GaB4As3PSb (space group P1) (-1% biaxial strain in the (100) plane) was studied in DFT (r2SCAN), where its CBM effective mass equals 0.30 m0.

Within DFT (r2SCAN), Sr2ZrTiO6 (space group P21/c) is found to have a CBM effective mass of 0.76 m0.